Simulation summary

Q: What does r2SCAN give for NiIr<sub>2</sub>O<sub>6</sub> [P321]?
A: The net spin moment is 0.19 μB per atom.

Q: What does r2SCAN give for Mo<sub>5</sub>Si<sub>2</sub> [P-1]?
A: The net spin moment is 0.00 μB per atom.

Task: estimate the r2SCAN result for KCoO<sub>2</sub> [P1].
Answer: net spin moment 0.00 μB per atom

Q: What does r²SCAN+rVV10 give for K<sub>2</sub>Pt [P6<sub>3</sub>/mmc]?
A: The net spin moment is 0.00 μB per atom.

Task: estimate the r2SCAN result for Mg<sub>3</sub>ScAlN<sub>4</sub> [Pna2<sub>1</sub>].
Answer: net spin moment 0.00 μB per atom

Q: What does r²SCAN+rVV10 give for NiHfS<sub>3</sub> [R-3m]?
A: The net spin moment is 0.00 μB per atom.

Q: What does r²SCAN+rVV10 give for SrAu [Pm-3m]?
A: The net spin moment is 0.00 μB per atom.

Task: estimate the r²SCAN+rVV10 result for Bi<sub>2</sub>WTe<sub>5</sub> [P2<sub>1</sub>/m].
Answer: net spin moment 0.00 μB per atom

Task: estimate the r2SCAN result for ScIn3O3 [Cm].
Answer: net spin moment 0.00 μB per atom

Q: What does r2SCAN give for BaFeN<sub>2</sub> [Cmce]?
A: The net spin moment is 0.00 μB per atom.

Task: estimate the r²SCAN+rVV10 result for KTlHg<sub>2</sub>Te<sub>4</sub> [I-42m].
Answer: net spin moment 0.00 μB per atom

Q: What does r2SCAN give for half-Heusler VFeSb?
A: The net spin moment is 0.00 μB per atom.

Task: estimate the r2SCAN result for MoPdAg2 [C2/m].
Answer: net spin moment 0.00 μB per atom

Q: What does r²SCAN+rVV10 give for Pb<sub>2</sub>F<sub>3</sub> [Im-3m] (remark: the magnetic order is undecided)?
A: The net spin moment is 0.04 μB per atom.

Task: estimate the r²SCAN+rVV10 result for FeNi<sub>2</sub>Bi [P-1] (remark: the magnetic order is undecided).
Answer: net spin moment 1.07 μB per atom

Q: What does r2SCAN give for BaIn<sub>2</sub>RuO<sub>6</sub> [R3] (remark: the magnetic order is undecided)?
A: The net spin moment is 0.07 μB per atom.

Q: What does r²SCAN+rVV10 give for Pb<sub>2</sub>SbF [R-3m]?
A: The net spin moment is 0.00 μB per atom.

Task: estimate the r2SCAN result for CrCo<sub>3</sub>Ga<sub>8</sub> [P4/mmm] (remark: the magnetic order is undecided).
Answer: net spin moment 0.31 μB per atom

Q: What does r²SCAN+rVV10 give for TiMnAuP [Pm]?
A: The net spin moment is 0.60 μB per atom.

Task: estimate the r²SCAN+rVV10 result for K<sub>7</sub>Ti<sub>8</sub>Te<sub>16</sub> [R-3m] (remark: the magnetic order is undecided).
Answer: net spin moment 0.23 μB per atom

Q: What does r²SCAN+U+rVV10 give for CrWF<sub>7</sub> [P-1]?
A: The net spin moment is 0.00 μB per atom.

Task: estimate the r²SCAN+U result for perovskite KVF<sub>3</sub>.
Answer: net spin moment 0.00 μB per atom

Q: What does r²SCAN+rVV10 give for Nb<sub>2</sub>MoO<sub>7</sub> [I4mm]?
A: The net spin moment is 0.00 μB per atom.

Q: What does r2SCAN give for SrZnS2 [Pmn21]?
A: The net spin moment is 0.00 μB per atom.

Q: What does PBEsol give for SmCr<sub>2</sub>Si<sub>2</sub> [I4/mmm] (remark: 4f moments left out)?
A: The net spin moment is 0.00 μB per atom.

Task: estimate the r²SCAN+rVV10 result for Mo<sub>5</sub>NiP<sub>2</sub> [Ima2].
Answer: net spin moment 0.00 μB per atom

Q: What does r2SCAN give for Ag<sub>3</sub>Ni<sub>2</sub>O<sub>6</sub> [C2/m]?
A: The net spin moment is 0.09 μB per atom.

Q: What does r²SCAN+rVV10 give for Zr<sub>2</sub>Te<sub>3</sub>F<sub>2</sub> [C2/m]?
A: The net spin moment is 0.00 μB per atom.

Task: estimate the r²SCAN+rVV10 result for Fe<sub>8</sub>Ge [R-3].
Answer: net spin moment 2.28 μB per atom

Task: estimate the r2SCAN result for TiSi<sub>2</sub>N<sub>4</sub> [P4<sub>1</sub>22].
Answer: net spin moment 0.00 μB per atom

Task: estimate the r²SCAN+rVV10 result for InZrSbO<sub>6</sub> [P-31c].
Answer: net spin moment 0.00 μB per atom

Task: estimate the r²SCAN+rVV10 result for Pb<sub>2</sub>TiO<sub>5</sub> [Immm] (remark: the magnetic order is undecided).
Answer: net spin moment 0.12 μB per atom